Calculated properties

Crystal & System & Method & Remark & (−1/−2) charge transition level above the VBM [eV] & (−1/−2) charge transition level below the CBM [eV] \\
\hline
baddeleyite (ZrO$_{2}$) & oxygen vacancy defect neighboring substitutional fluorine on the oxygen site & PBE0 & at or just beyond a band edge in HSE06 & 5.64 & 0.33 \\